Computed values

| Compound | Space group | Case | Method | Remark | Result |
|---|---|---|---|---|---|
| gaseous NiF | - | name: nickel monofluoride | G0W0@ωB97X-D3(BJ)//ωB97X-D3(BJ) | not checked against measurements | EB of occupied level 7 (numbered from the HOMO, degenerate levels grouped) 13.0 eV; EB of occupied level 8 (numbered from the HOMO, degenerate levels grouped) 13.4 eV; EB of occupied level 9 (numbered from the HOMO, degenerate levels grouped) 33.0 eV |
| MFM capacitor at V = 0 (film: Pca21 HfO2 (111), both electrodes: Ru (0001)) | - | 6 cation planes thick, hcp Ru strained to fit the film, abrupt single-domain model, polarization counted from cubic fluorite, with 1/2 N added for each outermost cation at its top interface, polarized away from the top interface | r2SCAN+rVV10 | not checked against measurements | out-of-plane E-field in the film (negative if depolarizing) -1.2 MV/cm |
| gaseous GeH2Cl2 | - | name: dichlorogermane | binary-encounter-Bethe (BEB) theory on G0W0 levels//ωB97X-D3(BJ) | not checked against measurements | electron energy at the ionization cross section maximum 66 eV |
| bare Ru(0001) | - | band of the skeletal bend at C bonded to O and Ru (mixed with the skeletal bend at Ru bonded to C and 9 Ru; 2 modes per cell) at the reacting site after the step Ni(CO)4 → Ni(CO)3* + CO*, 1.0 nm² cell | r2SCAN+rVV10 | such values missed their lab check in r2SCAN+rVV10; the product may have lower forms | mean harmonic wavenumber weighted by IR intensity 431 cm^-1 |
| gaseous GaMe2(NEtMe) | - | name: (ethylmethylamido)dimethylgallium | binary-encounter-Bethe (BEB) theory on Hartree-Fock orbitals with an ωB97M-V threshold | this method missed its lab check | maximum total electron ionization cross section σ_max 19.4 Å² |
| zircon (ZrSiO4) | - | La_Zr-N_O pair, charge 0, spin 1, about Cs symmetry, nucleus: O with 1 Si at 1.61 Å, 1 Zr at 2.16 Å and 1 La at 2.34 Å, 2.76 Å from the atom with the most spin | r2SCAN on HSE06 geometries | the ground state is unsure | electric quadrupole interaction constant eQV_zz/h of O-17 -2.84 MHz; spin density integrated over the atom's Voronoi cell 0.015 electrons |
| MgZn7Se8 | F-43m | Ga on Zn's site, an ordered alloy, on the 24g site with 4 Se neighbours at a mean 2.46 Å | DD-RSH-CAM | a lower state may be missing; this method missed its lab check | transition level ε(−1/+1) measured from the VBM 3.04 eV; transition level ε(−1/+1) measured down from the CBM 0.16 eV |
| fluorinated α-Al2O3 (0001) surface bearing 15.3 bridging F atoms/nm² | - | recoil ejection of O from the surface, O atom held by 4 O-Al bonds to the surface, 2.07 Å below the outermost atom, recoil direction 50° from the outward normal with random open azimuth, 1.37 nm² cell, 0 K | r2SCAN | not checked against measurements | neutral O removal energy at frozen geometry 10.41 eV |
| polar orthorhombic (Pca21) HfO2 with Y on 12.5% of the cation sites, Ge on 6.25% of the cation sites and compensating vacancies on 3.12% of the O sites | - | stress-free, one quasi-random Hf26Y4Ge2O62 cell | PBEsol | not checked against measurements | average ion-clamped dielectric constant ε∞ 4.94 |
| missing O atom near the interface of a HfO2 film on GaN(0001) | - | 3.3 Å inside the a-HfO2 layer, measured from interface 1 with the Ga-face (0001) of GaN, site bonded to 4 Hf atoms, with the Fermi level at the GaN VBM and the O2 molecule as the chemical-potential reference | r2SCAN | one site in one model; not converged with the cell's size; not checked against measurements | defect formation energy in charge state 0 6.68 eV; defect formation energy in charge state -2 12.87 eV |
| antipolar Pbca Hf0.5Zr0.5O2 (001) slab in vacuum (6 cation layers) | - | indices based on a 10.0 × 5.2 × 5.1 Å unit cell, layered Hf/Zr ordering, 2 adsorbed HF per face, 53 Å² surface cell | one-shot HSE06 on r2SCAN+rVV10 orbitals and geometries | this method missed its lab check; sensitive to the arrangement of H; the k-mesh can miss a band edge | depth of the bulk valence band maximum below the average of the two surface vacuum levels 8.07 eV |
| interstitial hydrogen near the interface between SiO2 and Si(111) | - | distance 0.1 Å into a-SiO2 from interface 1, bonding: 2 Si (charge +1), 1 Si (charge -1), EF = VBM of Si, referenced to H2 molecules | HISS | one site in one model; not checked against measurements | defect formation energy in charge state +1 0.17 eV; defect formation energy in charge state 0 1.04 eV |
| H-terminated InN(0001) apart from the reaction site | - | reaction SiH2(g) + NH2* → NH(SiH3)* (insertion in a surface bond) at a surface In atom, 0.75 ML H coverage, H on an adjacent In, 1.30 nm² surface cell | transition-state theory on r2SCAN+rVV10 | not checked against measurements; a higher saddle may lie on the way; the surface rearranged as it relaxed | log k (base 10, s⁻¹) referenced to the adsorbed state, T = 400 °C -9.5; log k (base 10, s⁻¹) referenced to the adsorbed state, T = 550 °C -5.2; log k (base 10, s⁻¹) referenced to the adsorbed state, T = 700 °C -2.2 |
| diffusion of the interstitial Al along the Σ13 (510)[001] symmetric tilt grain boundary in rock-salt TiN | - | - | RPBE | not checked against measurements; a path might leave an antisite behind | migration barrier Em, [1-50] direction 6.78 eV; lowest-direction migration energy relative to bulk -1.23 eV; migration barrier in the easiest direction minus the bulk's, plus the segregation energy -8.75 eV |
| initially clean Si(100)-p(2×2) (asymmetric dimers) with 13.5 Br/nm² added | - | recoil ejection of Br from the surface, 1.18 nm² slab at 0 K, outermost Br launched along the outward normal, 1 bond to substrate Si | r2SCAN molecular dynamics | not checked against measurements | estimated kinetic energy remaining in the outward motion of Br once free of the surface, given a recoil of 5.369 eV 0.04 eV |
| In-Ga-O in the amorphous phase (In:Ga at. ratio 1:5) | - | O atom (neighbours Ga at 1.77 Å (which has 4 O), Ga at 1.78 Å (4 O); 2.34 Å from the defect) at interstitial H (charge -1; as H on metal; nearest metals In at 1.7 Å, Ga at 2.3 Å, Ga at 2.7 Å, Ga at 2.9 Å and Ga at 3.0 Å) | r2SCAN ΔSCF | not checked against measurements; a learned potential made the glass; usually not the lowest form at this charge; includes a lasting rearrangement of the glass; without the cell's charged background, about 0.2 eV higher per unit of positive charge | oxygen 1s core-level binding energy minus its mean value in the film without defects -1.09 eV |